Simulation summary

compound; symmetry; system; functional; CBM depth below vacuum [eV]
C10H8ClMnN3O2(100) surface; P-1, #2; terminated by 2 H, with H beneath, from the bulk band edges; r²SCAN+rVV10; 2.5
OsBr4(011) surface; Pbca, #61; Br-terminated, with Br, OsBr3 and OsBr3 beneath, from the bulk band edges; r²SCAN+rVV10; 6.0
beta-Zn2P2O7(110) surface; C2/m, #12; terminated by 2 O, with Zn beneath, from the bulk band edges; HSE06; 2.7
CuCrZrS4(110) surface; Imma, #74; terminated by a half layer of Cu, with S beneath, from the bulk band edges; r2SCAN; 5.1
BaSrSnSe4(100) surface; Ama2, #40; terminated by a half layer of Ba, with Se beneath, from the bulk band edges; r²SCAN+rVV10; 2.5
Hg3ZnS4(110) surface; P-43m, #215; S-terminated, with 2 Hg beneath, from the bulk band edges; r²SCAN+rVV10; 5.6
tetragonal double perovskite Sr2CdWO6(001) surface; -; CdWO4-terminated, with O beneath, from the bulk band edges; r2SCAN; 2.4
zinc-blende BP; F-43m; (100) surface, ending in half a plane of P over B, from the bulk band edges; HSE06; 4.4
Co(C4H6N8)(N3)2(010) surface; P-1, #2; terminated by 3 N (out of CH2N4), with Co, 2 N, CH2N4 and N beneath, from the bulk band edges; r²SCAN+rVV10; 4.4
BaCoN3(001) surface; C2/m, #12; N-terminated, with N and Ba beneath, from the bulk band edges; r2SCAN; 3.8
CuAlCOCl4(001) surface; P-1, #2; terminated by 2 Cl, with CuAlCO beneath, from the bulk band edges; r²SCAN+rVV10; 2.8
BaSr5O6(10-1) surface; C2/m, #12; BaSr5O6-terminated, with BaSr5O6 beneath, from the bulk band edges; r2SCAN; 0.3
NH4NaMnP2O7·3H2O(010) surface; Cc, #9; H-terminated, with 2 H beneath, from the bulk band edges; r²SCAN+U; 1.0
Sr2CuTeO6; I4/m; (001) surface, ending in half a plane of Sr over O, from the bulk band edges; HSE06; 1.0
TlYTe2(01-12) surface; R-3m, #166; Te-terminated, with TlY beneath, from the bulk band edges; HSE06; 3.9
MgV2O4(101) surface; I41/a, #88; terminated by a half layer of V, with Mg beneath, from the bulk band edges; r²SCAN+U; 2.0